First-principles data

α-cristobalite SiO2(101) surface with 4.9 single silanol groups per nm², N atom (in C7H15N2, which has no bond to the surface; bonded to H and 2 C; donating an H bond to O; one of 2 alike) of reacted N,N'-dimethyl-2,4-pentanediimine (enamine) (turned into C7H15N2 (with H from the slab, with no bond to the surface)), areal coverage of 0.61 per square nanometer | r2SCAN on r2SCAN+rVV10 geometries (remark: other products may be lower) | ground-state Bader charge of N: -1.35 e | final-state partial charge on N from Bader analysis, including the charge of the core hole: -1.26 e | Bader electrons gained by the adsorbate upon core-hole creation (overestimates the charge transfer): 0.09 | peak-to-peak variation of the initial-state nitrogen 1s shift among like atoms: 0.31 eV
AlN, N monovacancy complexed with Ge replacing Al, charge +2, atom: N with 3 Al at 1.91 to 1.93 Å and 1 Ge at 1.92 Å, 1.9 Å from the defect | DFT (r2SCAN) | ground-state Bader charge of N: -2.13 e | Bader charge difference Δq of N (defective minus pristine crystal): 0.28 e
beta-Si3N4, interstitial H atom complexed with C replacing Si, charge +1, atom: N with 1 H at 1.01 Å and 2 Si at 1.70 Å, 1.0 Å from the defect | DFT (r2SCAN) | ground-state Bader charge of N: -1.99 e | Bader charge difference Δq of N (defective minus pristine crystal): 0.32 e
bare Ru(0001), N atom (bonded to 2 C and Si) of intact adsorbed SiH3(NiPr2), coverage 0.99 per nm² | r2SCAN on r2SCAN+rVV10 geometries (remark: at best metastable, as a reacted form is lower) | ground-state Bader charge of N: -1.53 e | final-state partial charge on N from Bader analysis, including the charge of the core hole: -1.35 e | Bader electrons gained by the adsorbate upon core-hole creation (overestimates the charge transfer): 0.41
pristine rhodium (111) substrate, N atom (bonded to H and 2 C, and to Rh of the surface) of intact adsorbed HNMe2, areal coverage of 1.01 per square nanometer | r2SCAN on r2SCAN+rVV10 geometries | ground-state Bader charge of N: -1.12 e | final-state partial charge on N from Bader analysis, including the charge of the core hole: -1.19 e | Bader electrons gained by the adsorbate upon core-hole creation (overestimates the charge transfer): 0.46
h-BN (P63/mmc, hexagonal), Si replacing B, +1 charge state, lattice parameters fixed at experimental values | DFT (r2SCAN) | mean Bader charge per atom for 3 N atoms lying 1.7 Å from the defect center: -2.25 e | Bader effective charge of an individual N atom at a distance of 2.0 Å from the defect center: -2.28 e | mean Bader charge per atom for 7 B atoms lying 2.7 Å from the defect center: 2.23 e | mean Bader charge per atom for 2 B atoms lying 2.8 Å from the defect center: 2.21 e | mean Bader charge per atom for 2 N atoms lying 3.0 Å from the defect center: -2.22 e | mean Bader charge per atom for 4 N atoms lying 3.5 Å from the defect center: -2.22 e
gaseous bis(tert-butylimido)bis(dimethylamido)tungsten (W(NtBu)2(NMe2)2), N atom (bonded to 2 C and W; one of 2 alike), isolated molecule | r2SCAN on r2SCAN+rVV10 geometries | ground-state Bader charge of N: -1.27 e | final-state partial charge on N from Bader analysis, including the charge of the core hole: -1.18 e
GaN, Zr replacing Ga, charge state +1 | DFT (r2SCAN) | mean Bader charge per atom for 4 N atoms lying 2.1 Å from the defect center: -1.66 e | Bader effective charge of an individual N atom at a distance of 3.1 Å from the defect center: -1.63 e | mean Bader charge per atom for 6 Ga atoms lying 3.2 Å from the defect center: 1.61 e | mean Bader charge per atom for 6 Ga atoms lying 3.3 Å from the defect center: 1.61 e